| compound | space group | case | theory | result |
|---|---|---|---|---|
| Sc2NiAs(010) slab | Amm2, No. 38 | 9.1 Å thick | HSE06 | calculated band gap 0.0 eV |
| ordered KInAs0.5P0.5 | P-1, No. 2 | - | PET-MAD-S 1.6+D3(BJ) (machine-learned potential) | transverse speed of sound in a polycrystal 1.424 km/s; elastic Debye temperature 155.1 K |